DFT results

PBEsol on HSE06 geometries predicts that a complex of a gallium vacancy defect and a substitutional sulfur impurity at the nitrogen site in wurtzite GaN in P6$_{3}$mc, #186 (charge state +1, total spin 3/2, approximate point group C3v) (remark: the ground state is unsure) has an integrated spin density summed over all Ga sites of 0.04 electrons, an integrated spin density summed over all N sites of 2.81 electrons and an integrated spin density summed over all S sites of 0.15 electrons.

PBEsol on HSE06 geometries predicts that a complex of a substitutional molybdenum impurity at the indium site and a substitutional gallium impurity at the indium site in bixbyite In$_{2}$O$_{3}$ in Ia$\bar{3}$, #206 (q = +2, S = 1/2, 6-fold and 6-fold coordinated In sites with mean O–In distances of 2.19 and 2.19 Å, approximate C1 symmetry) has an integrated spin density summed over all Ga sites of 0.00 electrons, an integrated spin density summed over all In sites of 0.11 electrons, an integrated spin density summed over all Mo sites of 0.62 electrons and an integrated spin density summed over all O sites of 0.26 electrons.

PBEsol on HSE06 geometries gives Ga on Zr's site next to Ta on Zr's site in monoclinic ZrO2 in P21/c (charge +1, spin 1/2, about C1 symmetry) (remark: a lower, rearranged state exists) an integrated spin density summed over all Ga sites of -0.01 electrons, an integrated spin density summed over all O sites of 1.05 electrons, an integrated spin density summed over all Ta sites of 0.00 electrons and an integrated spin density summed over all Zr sites of -0.04 electrons.

HSE06 hybrid DFT predicts that Hf on Ga's site next to Zn on Ga's site in beta-Ga2O3 in C2/m (charge +1, spin 1/2, on the Ga site with 4 O at a mean 1.84 Å and the Ga site with 6 O at a mean 2.00 Å, about C1 symmetry) has an integrated spin density summed over all Ga sites of -0.02 electrons, an integrated spin density summed over all Hf sites of 0.00 electrons, an integrated spin density summed over all O sites of 1.02 electrons and an integrated spin density summed over all Zn sites of 0.00 electrons.

PBEsol on HSE06 geometries predicts that a complex of a substitutional gallium impurity at the silicon site and a substitutional gallium impurity at the silicon site in zinc-blende Si$_{0.5}$Ge$_{0.5}$ (atomically ordered alloy, nearly C_2v-symmetric defect with q = -1 and S = 1/2) (remark: the cell is far too small for this state) has an integrated spin density summed over all Ga sites of 0.07 electrons, an integrated spin density summed over all Ge sites of 0.53 electrons and an integrated spin density summed over all Si sites of 0.40 electrons.